Simulation summary

crystal & system & theory & remark & A_iso(¹⁷⁷Hf) [MHz] & dipolar ¹⁷⁷Hf hyperfine coupling constant T (A∥ = a_iso + 2T) [MHz] \\
\hline
ferroelectric orthorhombic HfO2 & Mg at the Hf position complexed with Sc at the Hf position (Mg_Hf–Sc_Hf), charge 0, spin 1/2, about C1 symmetry, nucleus: Hf with 7 O at 2.03 to 2.26 Å, 4.61 Å from the atom with the most spin & HSE06 & a lower, rearranged state exists; the electron may be partly the host's own; the isotropic part lacks core polarization & 4.21 & 1.37 \\